Simulation summary

Compound  Space group  System  Method  Formation enthalpy [eV per atom]
La5Rh3Se2  Cmmm  -  DFT (r2SCAN)  -1.26
Ti3Co2NiCuIn  Pmm2  -  DFT (r2SCAN)  -0.27
BaZr4Si2  Pbcm  -  DFT (r2SCAN)  -0.62
Nb5N2  P-1  -  DFT (r2SCAN)  -0.89
Ga2N  R-3m  -  DFT (r2SCAN)  -0.19
Ca2MgO3  Pmn2_1  -  DFT (r2SCAN)  -3.08
Ru4B  P-3m1  -  DFT (r2SCAN)  0.10
Zn4BeO5  Pna2_1  -  DFT (r2SCAN)  -1.88
MgAl2SiN4  Pmn2_1  -  r²SCAN+rVV10  -1.55
Mg7B  Cmcm  -  DFT (r2SCAN)  0.04
ScSn2O3F  Cm  -  DFT (r2SCAN)  -2.42
AuBO3  P21/c  no spin  DFT (r2SCAN)  -1.30